First-principles data

Task: estimate the r2SCAN result for BeZnTeSe (space group Pmc21, No. 26).
Answer: static dielectric constant ε0 9